Simulation summary

Task: estimate the r2SCAN+rVV10 result for a freestanding HfO2 membrane with (111) faces and 5 cation layers, derived from the polar oIII polymorph (Pca2_1) (polar axis c, with 3 H2O taken up on each face per 45 Å² cell) (remark: not checked against measurements).
Answer: cation layer 1–2 spacing (numbering from the +P face) 2.978 Å, cation layer 2–3 spacing (numbering from the +P face) 2.964 Å, cation layer 3–4 spacing (numbering from the +P face) 2.959 Å and cation layer 4–5 spacing (numbering from the +P face) 2.951 Å

Task: estimate the r2SCAN+rVV10 result for a free-standing (-111) slab of monoclinic (P21/c) Hf0.5Zr0.5O2 with 5 cation layers (Hf and Zr in alternate planes, with 3 NH3 taken up on each face per 44 Å² cell) (remark: not checked against measurements; sensitive to the arrangement of H).
Answer: interlayer spacing between cation layers 1 and 2 (numbered from the surface with the higher vacuum level) 3.156 Å, interlayer spacing between cation layers 2 and 3 (numbered from the surface with the higher vacuum level) 3.161 Å, interlayer spacing between cation layers 3 and 4 (numbered from the surface with the higher vacuum level) 3.160 Å and interlayer spacing between cation layers 4 and 5 (numbered from the surface with the higher vacuum level) 3.157 Å

Q: What does r2SCAN+rVV10 give for a freestanding ZrO2 membrane with (111) faces and 3 cation layers, derived from the polar oIII polymorph (Pca2_1) (polar axis c, 1×2 cell, with 1 × (O²⁻ added on the positive face and O²⁻ taken off on the negative face) per 92 Å² cell) (remark: not checked against measurements)?
A: The cation layer 1–2 spacing (numbering from the +P face) is 3.019 Å and the cation layer 2–3 spacing (numbering from the +P face) is 2.950 Å.